DFT results

| Formula | Case | Functional | Remark | Result |
|---|---|---|---|---|
| amorphous In-Ga oxide (In:Ga = 3:1) | In atom (bonded to 6 O; 2.94 Å from the defect) at an O vacancy holding two H (charge +2; as one H on metal and a hydroxyl; the missing O was bonded to 4 In; nearest metals In at 2.2 Å, In at 2.2 Å, In at 2.2 Å, In at 2.7 Å and In at 3.8 Å) | HSE06 on r²SCAN geometries | such values missed their lab check, which had only other elements; a learned potential made the glass | QCC C_Q for In-115 175 MHz |
| amorphous In-Ga oxide (In:Ga = 1:2) | In atom (bonded to 5 O; 3.76 Å from the defect) at an O vacancy holding one H (charge -1; as H on metal; the missing O was bonded to 3 In and 1 Ga; nearest metals Ga at 1.8 Å, In at 2.2 Å, In at 2.4 Å, In at 2.7 Å and Ga at 2.8 Å) | HSE06 on r²SCAN geometries | such values missed their lab check, which had only other elements; a learned potential made the glass; metals trap two of the electrons, and in HSE06 such forms are almost never as stable as charge +1; includes a lasting rearrangement of the glass | QCC C_Q for In-115 -244 MHz |
| amorphous In-Ga-Zn oxide (In:Ga:Zn = 3:2:1) | In atom (bonded to 5 O; 3.75 Å from the defect) at interstitial H (charge -1; as a hydroxyl; nearest metals Ga at 2.5 Å, In at 2.7 Å, In at 2.9 Å, In at 2.9 Å and In at 3.0 Å) | HSE06 on r²SCAN geometries | such values missed their lab check, which had only other elements; a learned potential made the glass; it may ionize in a larger cell; metals trap two of the electrons, and in HSE06 such forms are almost never as stable as charge +1; includes a lasting rearrangement of the glass | QCC C_Q for In-115 -262 MHz |
| amorphous form of In2O3 | In atom (bonded to 6 O at 2.07 to 2.52 Å), defect-free quenched configuration #7 | r²SCAN with semicore states | such values missed their lab check, which had only other elements; a learned potential made the glass; the sign means little, as η is near 1 | QCC C_Q for In-115 294 MHz |
| a-InGaZnO (In:Ga:Zn = 2:1:3) | In atom (bonded to 6 O; 3.76 Å from the defect) at interstitial H (charge +1; as a hydroxyl; nearest metals Zn at 2.2 Å, Zn at 2.4 Å, Zn at 2.4 Å, Zn at 2.5 Å and Zn at 3.2 Å) | HSE06 on r²SCAN geometries | such values missed their lab check, which had only other elements; a learned potential made the glass; includes a lasting rearrangement of the glass | QCC C_Q for In-115 -392 MHz |
| a-InGaZnO (In:Ga:Zn = 2:1:2) | In atom (bonded to 4 O at 2.01 to 2.09 Å), defect-free quenched configuration #7 | r²SCAN with semicore states | such values missed their lab check, which had only other elements; a learned potential made the glass; the sign means little, as η is near 1 | QCC C_Q for In-115 179 MHz |
| a-InGaZnO (In:Ga:Zn = 1:1:2) | In atom (bonded to 4 O; 3.74 Å from the defect) at an O vacancy (charge +2; the missing O was bonded to 2 Ga and 1 Zn; nearest metals Zn at 2.6 Å, Ga at 2.9 Å, Ga at 3.0 Å, Zn at 3.1 Å and Zn at 3.2 Å) | LAK on r²SCAN geometries | such values missed their lab check, which had only other elements; a learned potential made the glass; includes a lasting rearrangement of the glass | QCC C_Q for In-115 260 MHz |
| In-Zn-O in the amorphous phase (In:Zn at. ratio 2:1) | In atom (bonded to 6 O; to 5 O without the defect; 3.83 Å from the defect) at interstitial H (charge -1; as H on metal; nearest metals In at 1.8 Å, In at 1.9 Å, Zn at 2.6 Å, In at 3.2 Å and Zn at 3.5 Å) | LAK on r²SCAN geometries | such values missed their lab check, which had only other elements; a learned potential made the glass; usually not the lowest form at this charge | QCC C_Q for In-115 -121 MHz |
| a-InGaZnO (In:Ga:Zn = 1:2:1) | In atom (bonded to 6 O; to 7 O without the defect; 2.33 Å from the defect) at an O vacancy (charge 0; the missing O was bonded to 1 In and 2 Ga; nearest metals Ga at 1.5 Å, Ga at 1.6 Å, In at 2.3 Å, Zn at 2.9 Å and Zn at 2.9 Å) | HSE06 on r²SCAN geometries | such values missed their lab check, which had only other elements; a learned potential made the glass | QCC C_Q for In-115 -146 MHz |
| amorphous In-Ga oxide (In:Ga = 2:1) | In atom (bonded to 6 O; 2.54 Å from the defect) at interstitial H (charge -1; as a hydroxyl; nearest metals In at 2.5 Å, Ga at 2.7 Å, In at 2.8 Å, In at 2.8 Å and Ga at 2.9 Å) | LAK on r²SCAN geometries | such values missed their lab check, which had only other elements; a learned potential made the glass; it may ionize in a larger cell; metals trap two of the electrons, and in HSE06 such forms are almost never as stable as charge +1; includes a lasting rearrangement of the glass | QCC C_Q for In-115 122 MHz |
| amorphous In-Zn oxide (In:Zn = 5:1) | In atom (bonded to 6 O at 2.12 to 2.32 Å), defect-free, quenched sample 5 | r²SCAN with semicore states | such values missed their lab check, which had only other elements; a learned potential made the glass | QCC C_Q for In-115 -158 MHz |
| a-InGaZnO (In:Ga:Zn = 3:1:1) | In atom (bonded to 5 O; 3.17 Å from the defect) at interstitial H (charge -1; as a hydroxyl; nearest metals Zn at 2.6 Å, In at 2.9 Å, In at 2.9 Å, Ga at 3.0 Å and In at 3.1 Å) | HSE06 on r²SCAN geometries | such values missed their lab check, which had only other elements; a learned potential made the glass; it may ionize in a larger cell; metals trap two of the electrons, and in HSE06 such forms are almost never as stable as charge +1 | QCC C_Q for In-115 -251 MHz |
| In-Ga-O in the amorphous phase (In:Ga at. ratio 1:5) | In atom (bonded to 5 O at 2.06 to 2.18 Å), defect-free quenched configuration #3 | LAK on r²SCAN geometries | such values missed their lab check, which had only other elements; a learned potential made the glass | QCC C_Q for In-115 252 MHz |
| a-InGaZnO (In:Ga:Zn = 1:4:1) | In atom (bonded to 6 O; 3.88 Å from the defect) at an O vacancy holding one H (charge -1; as H on metal; the missing O was bonded to 3 Ga; nearest metals Ga at 1.7 Å, Ga at 1.7 Å, Ga at 1.7 Å, Ga at 3.5 Å and Ga at 3.7 Å) | r2SCAN | such values missed their lab check, which had only other elements; a learned potential made the glass; metals trap two of the electrons, and in HSE06 such forms are almost never as stable as charge +1 | QCC C_Q for In-115 131 MHz; electric-field-gradient (EFG) asymmetry η 0.80 |
| amorphous form of InGaZnO4 | In atom (bonded to 5 O; to 6 O without the defect; 3.79 Å from the defect) at an O vacancy with one H 2.3 Å away (charge -1; as H on metal; the missing O was bonded to 3 In and 1 Ga; the metals nearest to the vacant site are In at 1.9 Å, In at 1.9 Å, Ga at 2.1 Å, In at 2.6 Å and Ga at 3.6 Å) | HSE06 on r²SCAN geometries | such values missed their lab check, which had only other elements; a learned potential made the glass; it may ionize in a larger cell; metals trap two of the electrons, and in HSE06 such forms are almost never as stable as charge +1 | QCC C_Q for In-115 143 MHz |
| a-InGaZnO (In:Ga:Zn = 10:1:1) | In atom (with a share of the trapped electrons; neighbours O at 2.09, 2.12, 2.12 and 2.20 Å; nearest metal Ga at 2.81 Å; 2.05 Å from the defect) at an O vacancy with one H 2.5 Å away (charge -1; as H on metal; the missing O was bonded to 3 In and 1 Ga; the metals nearest to the vacant site are Ga at 1.6 Å, In at 2.1 Å, In at 2.2 Å, In at 2.4 Å and In at 3.6 Å) | LAK on r²SCAN geometries | such values missed their lab check, which had only other elements; a learned potential made the glass; the structure isn't a minimum in HSE06; metals trap two of the electrons, and in HSE06 such forms are almost never as stable as charge +1 | QCC C_Q for In-115 211 MHz; electric-field-gradient (EFG) asymmetry η 0.19 |
| In-Zn-O in the amorphous phase (In:Zn at. ratio 1:5) | In atom (bonded to 6 O at 2.08 to 2.36 Å), defect-free quenched configuration #5 | LAK on r²SCAN geometries | such values missed their lab check, which had only other elements; a learned potential made the glass | QCC C_Q for In-115 187 MHz |
| amorphous In-Zn oxide (In:Zn = 1:1) | In atom (bonded to 5 O; 2.90 Å from the defect) at interstitial H (charge -1; as a hydroxyl; nearest metals In at 2.6 Å, Zn at 2.6 Å, In at 2.6 Å, In at 2.9 Å and Zn at 2.9 Å) | HSE06 on r²SCAN geometries | such values missed their lab check, which had only other elements; a learned potential made the glass; metals trap two of the electrons, and in HSE06 such forms are almost never as stable as charge +1; includes a lasting rearrangement of the glass | QCC C_Q for In-115 389 MHz |
| a-InGaZnO (In:Ga:Zn = 2:3:1) | In atom (bonded to 5 O; 3.93 Å from the defect) at interstitial H (charge -1; as a hydroxyl; nearest metals Ga at 2.4 Å, Ga at 2.5 Å, In at 2.6 Å, Ga at 2.8 Å and In at 3.2 Å) | HSE06 on r²SCAN geometries | such values missed their lab check, which had only other elements; a learned potential made the glass; the structure isn't a minimum in HSE06; metals trap two of the electrons, and in HSE06 such forms are almost never as stable as charge +1 | QCC C_Q for In-115 -222 MHz |
| amorphous In-Ga-Zn oxide (In:Ga:Zn = 3:1:2) | In atom (neighbours O at 2.08, 2.16, 2.20 and 2.29 Å; H at 1.79 Å; nearest metal In at 3.01 Å; 1.79 Å from the defect) at an O vacancy holding two H (charge 0; as two H on metals; the missing O was bonded to 4 In; nearest metals In at 2.1 Å, In at 2.2 Å, In at 2.5 Å, In at 2.5 Å and Ga at 3.6 Å) | HSE06 on r²SCAN geometries | such values missed their lab check, which had only other elements; a learned potential made the glass | QCC C_Q for In-115 -238 MHz; electric-field-gradient (EFG) asymmetry η 0.70 |
| In-Zn-O in the amorphous phase (In:Zn at. ratio 1:2) | In atom (bonded to 5 O; 2.98 Å from the defect) at an O vacancy holding one H (charge -1; as H on metal; the missing O was bonded to 5 Zn; nearest metals Zn at 1.8 Å, Zn at 1.9 Å, Zn at 2.1 Å, Zn at 2.2 Å and Zn at 2.3 Å) | r2SCAN | such values missed their lab check, which had only other elements; a learned potential made the glass; it may ionize in a larger cell; metals trap two of the electrons, and in HSE06 such forms are almost never as stable as charge +1; the sign means little, as η is near 1 | QCC C_Q for In-115 -116 MHz; electric-field-gradient (EFG) asymmetry η 0.93 |
| amorphous In-Ga-Zn oxide (In:Ga:Zn = 4:2:3) | In atom (bonded to 5 O; 4.00 Å from the defect) at an O vacancy (charge +2; the missing O was bonded to 1 In, 1 Ga and 1 Zn; nearest metals In at 2.3 Å, Zn at 2.7 Å, Zn at 2.7 Å, Ga at 3.2 Å and Ga at 3.4 Å) | HSE06 on r²SCAN geometries | such values missed their lab check, which had only other elements; a learned potential made the glass; includes a lasting rearrangement of the glass | QCC C_Q for In-115 209 MHz |
| a-InGaZnO (In:Ga:Zn = 1:3:2) | In atom (with a share of the trapped electrons; neighbours O at 2.19, 2.26, 2.28, 2.33 and 2.39 Å; nearest metal Zn at 2.76 Å; 1.8 Å from the defect) at an O vacancy (charge 0; the missing O was bonded to 1 In and 2 Zn; nearest metals Zn at 1.8 Å, In at 1.8 Å, Zn at 1.8 Å, In at 3.4 Å and In at 3.4 Å) | r2SCAN | such values missed their lab check, which had only other elements; a learned potential made the glass; the sign means little, as η is near 1 | QCC C_Q for In-115 -203 MHz; electric-field-gradient (EFG) asymmetry η 0.98 |
| In-Zn-O in the amorphous phase (In:Zn at. ratio 1:3) | In atom (neighbours O at 2.08, 2.13, 2.18 and 2.29 Å; H at 1.81 Å; nearest metal In at 3.09 Å; 1.81 Å from the defect) at an O vacancy holding one H (charge +1; as H on metal; the missing O was bonded to 3 In and 1 Zn; nearest metals In at 2.0 Å, In at 2.3 Å, Zn at 2.6 Å, In at 2.7 Å and In at 3.6 Å) | HSE06 on r²SCAN geometries | such values missed their lab check, which had only other elements; a learned potential made the glass; the sign means little, as η is near 1 | QCC C_Q for In-115 -204 MHz; electric-field-gradient (EFG) asymmetry η 0.90 |
| a-InGaZnO (In:Ga:Zn = 4:1:1) | In atom (bonded to 6 O; 3.80 Å from the defect) at an O vacancy (charge 0; the missing O was bonded to 4 In; nearest metals In at 1.8 Å, In at 2.0 Å, In at 2.4 Å, In at 2.7 Å and In at 3.6 Å) | LAK on r²SCAN geometries | such values missed their lab check, which had only other elements; a learned potential made the glass; it may ionize in a larger cell | QCC C_Q for In-115 112 MHz |
| amorphous In-Ga-Zn oxide (In:Ga:Zn = 5:1:3) | In atom (bonded to 5 O at 2.05 to 2.38 Å), defect-free, quenched sample 5 | r²SCAN with semicore states | such values missed their lab check, which had only other elements; a learned potential made the glass; the sign means little, as η is near 1 | QCC C_Q for In-115 -272 MHz |
| In-Ga-O in the amorphous phase (In:Ga at. ratio 1:1) | In atom (bonded to 5 O at 2.08 to 2.22 Å), defect-free quenched configuration #6 | LAK on r²SCAN geometries | such values missed their lab check, which had only other elements; a learned potential made the glass | QCC C_Q for In-115 -113 MHz |